Calculated properties

formula & symmetry & system & theory & G0W0(r2SCAN+U) quasiparticle gap including SOC [eV] & conduction-band-edge exchange splitting ΔE$_{ex}$ (G₀W₀/r²SCAN+U, with SOC) [eV] & SOC-corrected offset of the lowest empty d level above the CBM in one-shot GW starting from r2SCAN+U [eV] \\
\hline
Sr3Fe2O5 & Immm & start: r²SCAN+U & spin-polarised G0W0@r2SCAN+U (with PBEsol+U's spin-orbit coupling added) & 1.84 & 0.00 & 1.75 \\